DFT results

GGA-PBEsol gives CoMoIrRh in Pmmm a S-wave velocity of the polycrystalline material of 3.510 km s⁻¹ and a Debye temperature (elastic) of 492.4 K. GGA-PBEsol predicts that Cs2ZnSi in Cmcm has a S-wave velocity of the polycrystalline material of 1.024 km s⁻¹ and a Debye temperature (elastic) of 104.0 K. r²SCAN predicts that Al3BAs4 in Cm, No. 8 has a S-wave velocity of the polycrystalline material of 3.678 km s⁻¹ and a Debye temperature (elastic) of 443.7 K. GGA-PBEsol predicts that LaCoSiP in P4/nmm, No. 129 (same cell size and shape as LaIrSiP) has a S-wave velocity of the polycrystalline material of 2.842 km s⁻¹ and a Debye temperature (elastic) of 349.0 K. PET-MAD-S 1.6 (machine-learned potential) gives ScIn3S6 in R-3 a S-wave velocity of the polycrystalline material of 2.556 km s⁻¹ and a Debye temperature (elastic) of 305.1 K. r²SCAN gives Ba2SrMgS4 in P2/m, No. 10 a S-wave velocity of the polycrystalline material of 2.625 km s⁻¹ and a Debye temperature (elastic) of 288.0 K. r²SCAN gives Fe4Ir2GaSn in P-4m2, No. 115 (same cell size and shape as Fe4Ir2GaGe) a S-wave velocity of the polycrystalline material of 2.159 km s⁻¹ and a Debye temperature (elastic) of 309.6 K. GGA-PBEsol predicts that Sr2SH2 in P-3m1, No. 164 has a S-wave velocity of the polycrystalline material of 2.898 km s⁻¹ and a Debye temperature (elastic) of 350.0 K. GGA-PBEsol gives InAl3AsSb3 in Pmm2 a S-wave velocity of the polycrystalline material of 2.461 km s⁻¹ and a Debye temperature (elastic) of 266.3 K. PET-OMAD-S (machine-learned potential) predicts that LiCuAlGaSe4 in Ama2, No. 40 has a S-wave velocity of the polycrystalline material of 2.177 km s⁻¹ and a Debye temperature (elastic) of 259.7 K. r²SCAN gives Ba2SrCaTe4 in P2/m a S-wave velocity of the polycrystalline material of 2.057 km s⁻¹ and a Debye temperature (elastic) of 199.7 K. PET-OMat-S+D3(BJ) (machine-learned potential) predicts that Cs4Ca4AsPSb2 in Aem2 has a S-wave velocity of the polycrystalline material of 1.603 km s⁻¹ and a Debye temperature (elastic) of 157.7 K. SevenNet-0 (machine-learned potential) gives La6HfSc2 in C2/m (C2/m order with 67% unlike pairs) a S-wave velocity of the polycrystalline material of 0.831 km s⁻¹ and a Debye temperature (elastic) of 88.51 K. MACE-MPA-0 (machine-learned potential) gives Fe9Al2Ga in C2/c, No. 15 a S-wave velocity of the polycrystalline material of 3.069 km s⁻¹ and a Debye temperature (elastic) of 445.5 K. MACE-MPA-0 (machine-learned potential) gives Cr2VNb2N5 in P1, No. 1 (P1 ordering) a S-wave velocity of the polycrystalline material of 3.269 km s⁻¹ and a Debye temperature (elastic) of 514.4 K. GGA-PBEsol predicts that MnRh5Ag2 in I4/mmm, No. 139 (remark: not the ground state) has a S-wave velocity of the polycrystalline material of 2.890 km s⁻¹ and a Debye temperature (elastic) of 398.1 K.